1. Co3Ag2Ni in C2/m: rev-vdW-DF2 density of states within about 0.2 eV of the Fermi energy 1.053 states/eV per atom, spin polarization near the Fermi level -66.92 %, maximum atom-resolved spin moment 1.663 Bohr magnetons
2. NiAlGe in F-43m, +0.8% uniaxial strain along [110]: DFT-r2SCAN density of states within about 0.2 eV of the Fermi energy 0.331 states/eV per atom, ⟨vF⟩ 9.143 10⁵ m/s, strain-induced change in total energy 0.547 meV atom⁻¹, σ (uniaxial, tension positive) 1.386 GPa